Simulation summary

DFT-r2SCAN predicts that Zr6CuAu in Pm-3, #200 has a field gradient Vzz (Zr) of 13.2 ×10²¹ V/m², a field gradient's asymmetry (Zr) of 0.16, a quadrupole coupling size (Zr) of 56.2 MHz, a highest NQR line (Zr) of 16.8 MHz, a field gradient Vzz (Cu) of 0.00 ×10²¹ V/m² and a field gradient Vzz (Au) of 0.00 ×10²¹ V/m². DFT-r2SCAN gives FePd5Te in P4/mmm, #123 a field gradient Vzz (Fe) of 2.53 ×10²¹ V/m², a field gradient's asymmetry (Fe) of 0.00, a field gradient Vzz (Te) of 3.30 ×10²¹ V/m² and a field gradient's asymmetry (Te) of 0.00. DFT-r2SCAN gives Cs2Rb4Be2O5 in C2/m, #12 a field gradient Vzz (Cs) of 14.3 ×10²¹ V/m², a field gradient's asymmetry (Cs) of 0.65, a quadrupole coupling size (Cs) of 1.18 MHz, a highest NQR line (Cs) of 0.243 MHz, a field gradient Vzz (Be) of 1.20 ×10²¹ V/m² and a field gradient's asymmetry (Be) of 0.20. DFT-r2SCAN predicts that Y3ScO6 in Ia-3, #206 has a field gradient Vzz (O) of 2.33 ×10²¹ V/m², a field gradient's asymmetry (O) of 0.30, a quadrupole coupling size (O) of 1.44 MHz and a highest NQR line (O) of 0.426 MHz. DFT-r2SCAN predicts that Ti3Ni2Al in Pmc21, #26 has a field gradient Vzz (Al) of 1.12 ×10²¹ V/m², a field gradient's asymmetry (Al) of 0.36, a quadrupole coupling size (Al) of 3.96 MHz and a highest NQR line (Al) of 1.16 MHz. DFT-r2SCAN predicts that BaYBO4 in P21/m has a field gradient Vzz (B) of -0.25 ×10²¹ V/m², a field gradient's asymmetry (B) of 0.88, a quadrupole coupling size (B) of 0.242 MHz and a highest NQR line (B) of 0.135 MHz. r2SCAN+rVV10 predicts that SrAgBi in P63/mmc, #194 has a field gradient Vzz (Sr) of 0.43 ×10²¹ V/m², a field gradient's asymmetry (Sr) of 0.00, a quadrupole coupling size (Sr) of 3.16 MHz, a highest NQR line (Sr) of 0.527 MHz, a field gradient Vzz (Ag) of 13.6 ×10²¹ V/m² and a field gradient's asymmetry (Ag) of 0.00. DFT-r2SCAN predicts that Hf2Ni2Ir2ZnAl in P-4m2, #115 has a field gradient Vzz (Ni) of 0.66 ×10²¹ V/m², a field gradient's asymmetry (Ni) of 0.87, a quadrupole coupling size (Ni) of 2.57 MHz, a highest NQR line (Ni) of 1.44 MHz, a field gradient Vzz (Zn) of 0.12 ×10²¹ V/m² and a field gradient's asymmetry (Zn) of 0.00.